Crystal & System & Method & Remark & log10(equilibrium coverage) of the molecularly adsorbed species at 250 °C, as a fraction of sites and with reactions neglected \\
\hline
amorphous SiO2 with 4.1 OH per nm² & HfCl4 adsorbed on a full inhibitor layer of tris(dimethylamino)(methyl)silane (bound by SiMe(NMe2)3 + H* → SiC5H15N2* + C2H7N; 1.4 per nm²), less one molecule per cell,, 1.45 nm² cell, gas at 10 Pa & transition-state theory on ωB97M-V//r²SCAN+rVV10 & not checked against measurements; one patch of a glass that a learned potential made; the slab has a lower form; with estimated vibrations & 0.0 \\
amorphous Si3N4 with 4.3 NH2 and 4.3 NH per nm² & butanoic acid adsorbed, 1.16 nm² cell, gas at 10 Pa & transition-state theory on optB88-vdW//r²SCAN+rVV10 & not checked against measurements; one patch of a glass that a learned potential made; the slab has a lower form & -3.1 \\